Li₂NaKRb₄Te₄ [I-42m, no. 121], at the lattice parameters of Rb₄NaAgLi₂Te₄ | WC | calculated min. direct gap 2.446 eV
CrO₂ [R3m, no. 160] | HSE06 hybrid DFT | calculated min. direct gap 1.899 eV
Ga2Si2O7 [C2/m], -3.6% uniaxial strain along [001], other dimensions held | RS-DDH | calculated min. direct gap 7.041 eV
MoCl₆ [P-31m, no. 162], at 2 GPa | DFT-LDA | calculated min. direct gap 0.865 eV